First-principles data

Calculations on a neutral V_{Sc} center in tetragonal Sc2SiO5 (space group I41/amd, tetragonal) (32 atoms per supercell, pure elements as reference) with r2SCAN+rVV10 (remark: doubtful: it includes the strain energy of another functional's geometry) yield a formation energy of 14.07 eV.

Calculations on a neutral In_{Hf} center in tetragonal HfIr2In (space group I4/mmm, tetragonal) (32 atoms per supercell, pure elements as reference) with r2SCAN meta-GGA yield a formation energy of 2.46 eV.

With HSE06 hybrid DFT, we obtain for a neutral Fe vacancy (next to 3 Fe and 7 Ga) in ZrFe5Ga7 (space group Cm) (26-atom cell, from the pure elements) (remark: doubtful: it includes the strain energy of another functional's geometry) a formation energy of 1.07 eV.

With HSE06 hybrid DFT, we obtain for a neutral Zn vacancy (next to 4 Se) in Cd2Zn2SSe3 (space group Amm2) (32-atom cell, from the pure elements) (remark: doubtful: it includes the strain energy of another functional's geometry) a formation energy of 4.30 eV.

With r2SCAN+SOC, we obtain for a neutral V_{W} center in tetragonal Nb5W2 (space group I4/mmm, tetragonal) (supercell of 35 atoms, under tungsten-rich conditions) (remark: doubtful: it includes the strain energy of another functional's geometry) a formation energy of 3.76 eV.

With r2SCAN meta-GGA, we obtain for a neutral V_{As} center (site 2 of 6) in monoclinic InGa3Al2As6 (space group Pm, monoclinic) (48 atoms per supercell, pure elements as reference) (remark: doubtful) a formation energy of 4.38 eV.

With HSE06 hybrid DFT, we obtain for a neutral Zn_{Mg} center in orthorhombic MgZnSiO4 (space group Pmc21, orthorhombic) (28 atoms per supercell, pure elements as reference) (remark: doubtful: it includes the strain energy of another functional's geometry) a formation energy of 2.84 eV.

With DFT (PBEsol), we obtain for a neutral Hf vacancy in HfPtCuIn (space group F-43m) (32-atom cell, from the pure elements) (remark: doubtful) a formation energy of 1.58 eV.

With PET-MAD-S 1.6 (machine-learned potential), we obtain for a neutral H interstitial in Zr5Ag (space group P4/mmm) (24-atom cell, Ag-rich) a formation energy of -0.80 eV.

With r2SCAN+SOC, we obtain for a neutral V_{Ga} center (site 3 of 3) in tetragonal Sr2ZnGa4Al3 (space group P-4m2, tetragonal) (30 atoms per supercell, pure elements as reference) (remark: doubtful: it includes the strain energy of another functional's geometry) a formation energy of 1.85 eV.

Calculations on a neutral Mg-on-Pd antisite in Mg10LaPd2 (space group P-1) (26-atom cell, from the pure elements) with DFT (PBEsol) (remark: doubtful: it relaxed to a cell whose proportions differ from the given one's by over 8%) yield a formation energy of 1.39 eV.

With MACE-MPA-0 (machine-learned potential), we obtain for a neutral H_{i} center in tetragonal AgIn4AlSe8 (space group P-42m, tetragonal) (28 atoms per supercell, pure elements as reference) a formation energy of 0.04 eV.

Calculations on a neutral V_{Zr} center in trigonal ZrTa3Al2C2 (space group P3m1, trigonal) (32 atoms per supercell, pure elements as reference) with mBEEF (remark: doubtful: it includes the strain energy of another functional's geometry) yield a formation energy of 4.30 eV.

Calculations on a neutral Cu interstitial in CuSbF6 (space group Fm-3m) (32-atom cell, from the pure elements) with SevenNet-l3i5 (machine-learned potential) yield a formation energy of 1.64 eV.

With vdW-DF2, we obtain for a neutral Sc_{i} center in tetragonal MgYSc2O (space group P4/mmm, tetragonal) (30 atoms per supercell, pure elements as reference) (remark: doubtful: it includes the strain energy of another functional's geometry) a formation energy of 4.06 eV.

With DFT-LDA, we obtain for a neutral v_{C} center in trigonal V2CS2 (space group P-3m1, trigonal) (35 atoms per supercell, pure elements as reference) (remark: doubtful: it includes the strain energy of another functional's geometry) a formation energy of 1.61 eV.

Calculations on a neutral V_{S} center in trigonal ordered Hf0.5Zr0.5S0.25Se1.75 (space group P3m1, trigonal) (48 atoms per supercell, pure elements as reference) with HSE06+D3(BJ) (remark: doubtful: it includes the strain energy of another functional's geometry) yield a formation energy of 4.73 eV.

With rMS-RPBEl, we obtain for a neutral Si_{Ge} center (next to 4 Ge) in tetragonal ordered Ge0.6Si0.4 (space group I41/amd, tetragonal) (supercell of 30 atoms, under germanium-rich conditions) (remark: doubtful: it includes the strain energy of another functional's geometry) a formation energy of -0.02 eV.

Calculations on a neutral V_{Si} center in rhombohedral La2CuSi (space group R3m, rhombohedral) (32 atoms per supercell, pure elements as reference) with r2SCAN meta-GGA yield a formation energy of 2.58 eV.

Calculations on a neutral Sc_{Zn} center in tetragonal ScZrZn2 (space group P4/mmm, tetragonal) (32 atoms per supercell, pure elements as reference) with r2SCAN meta-GGA yield a formation energy of 1.60 eV.

Calculations on a neutral V_{Se} center (4-fold site) in cubic Co4InSe8 (space group F-43m, cubic) (26 atoms per supercell, pure elements as reference) with HSE06 hybrid DFT (remark: doubtful: it includes the strain energy of another functional's geometry) yield a formation energy of 2.10 eV.

With r2SCAN meta-GGA, we obtain for a neutral Ag_{Zn} center (site 1 of 2) in tetragonal Ag12Zn3Ga (space group P4/mmm, tetragonal) (32 atoms per supercell, pure elements as reference) a formation energy of 0.00 eV.

With HSE06 hybrid DFT, we obtain for a neutral Zr_{Au} center in tetragonal ZrAuGa2 (space group P4/mmm, tetragonal) (32 atoms per supercell, pure elements as reference) (remark: doubtful: it includes the strain energy of another functional's geometry) a formation energy of 0.42 eV.

Calculations on a neutral Pd-on-Ag antisite (next to 8 Ba) in Ba6PdAg5 (space group C2/m) (36-atom cell, from the pure elements) with r2SCAN+D3(BJ)-ATM yield a formation energy of -0.69 eV.

Calculations on a neutral In interstitial in Ag5ZnIn (space group P4/mmm) (28-atom cell, from the pure elements) with r2SCAN meta-GGA (remark: doubtful: a reported test of magnetic order or of stability may not show what is said of it) yield a formation energy of -0.65 eV.

With DFT-LDA, we obtain for a neutral V_{P} center in monoclinic Y4SnPTe2 (space group P2/m, monoclinic) (32 atoms per supercell, pure elements as reference) (remark: doubtful: it includes the strain energy of another functional's geometry) a formation energy of 4.26 eV.

Calculations on a neutral V_{Ti} center (13-fold site) in triclinic Ti5Mo (space group P-1, triclinic) (supercell of 36 atoms, under molybdenum-rich conditions) with HSE06 hybrid DFT (remark: doubtful: it includes the strain energy of another functional's geometry) yield a formation energy of 2.77 eV.

Calculations on a neutral Ru_{Ti} center in cubic TiTaMoRu (space group F-43m, cubic) (32 atoms per supercell, pure elements as reference) with r2SCAN meta-GGA yield a formation energy of 1.06 eV.

With HSE06 hybrid DFT, we obtain for a neutral V_{Pd} center (12-fold site) in tetragonal Pd5HgP (space group P4/mmm, tetragonal) (28 atoms per supercell, pure elements as reference) (remark: doubtful: it includes the strain energy of another functional's geometry) a formation energy of 1.23 eV.

With r2SCAN meta-GGA, we obtain for a neutral Nb_{Y} center in tetragonal Y2TiNbGe2 (space group P-4m2, tetragonal) (24 atoms per supercell, pure elements as reference) a formation energy of 1.38 eV.

Calculations on a neutral V_{Mo} center in tetragonal Ta3Mo2 (space group I4/mmm, tetragonal) (supercell of 25 atoms, under molybdenum-rich conditions) with DFT (PBEsol) yield a formation energy of 3.34 eV.

With HSE06 hybrid DFT, we obtain for a neutral V_{Ba} center (4-fold site) in orthorhombic Ba8Pt5 (space group Amm2, orthorhombic) (supercell of 26 atoms, under platinum-rich conditions) (remark: doubtful: it includes the strain energy of another functional's geometry) a formation energy of 0.18 eV.